Simulation summary

Crystal	Space group	System	Method	Result
Sn3Si7	Imm2, orthorhombic	neutral v_Sn (site 1 of 3), 30-atom supercell	DFT-HSE06	density of electronic states g(E) within roughly 0.4 eV on either side of the Fermi level 0.060 states/eV per atom
ReMoW2S8	Imm2, orthorhombic	neutral v_S (site 1 of 4), 24-atom supercell	rVV10	density of electronic states g(E) within roughly 0.4 eV on either side of the Fermi level 0.209 states/eV per atom
Zn6CaSr5	Cmmm, orthorhombic	-	AM05	density of electronic states g(E) within roughly 0.4 eV on either side of the Fermi level 0.627 states/eV per atom
Ni6CuAgAl4	I4/mmm	-	LAK	density of electronic states g(E) within roughly 0.4 eV on either side of the Fermi level 0.468 states/eV per atom
B2 FeCo	-	Rh_Co, sublattice concentration 1/16	optPBE-vdW	density of electronic states g(E) within roughly 0.4 eV on either side of the Fermi level 0.932 states/eV per atom; spin polarization near the Fermi level -67.06 %; total spin magnetic moment of the cell 70.81 Bohr magnetons; largest single-site spin moment (m_max) 2.761 Bohr magnetons
La5PSe4	I4/mmm, tetragonal	neutral P_i, 30-atom supercell	DFT (LDA)	density of electronic states g(E) within roughly 0.4 eV on either side of the Fermi level 0.362 states/eV per atom
PtRu5CoNb5	Imm2, orthorhombic	-	DFT-r2SCAN	density of electronic states g(E) within roughly 0.4 eV on either side of the Fermi level 0.857 states/eV per atom
NiTiSi4	C2/m, monoclinic	-	DFT-r2SCAN	density of electronic states g(E) within roughly 0.4 eV on either side of the Fermi level 0.298 states/eV per atom